Calculated properties

compound	case	functional	isotropic hyperfine parameter a for ¹¹B [MHz]	¹¹B anisotropic hyperfine constant b (A∥ = a + 2b) [MHz]	boron-11 quadrupole coupling constant (QCC) [MHz]	spin density integrated over the atom's Voronoi cell [electrons]
c-boron nitride	substitutional manganese impurity at the boron site, charge -1, spin 5/2, about Td symmetry, nucleus: B with 4 N at 1.56 to 1.57 Å, 3.61 Å from the atom with the most spin, mean of 6 alike	PBEsol on HSE06 geometries	-0.04	0.51	-0.17	0.001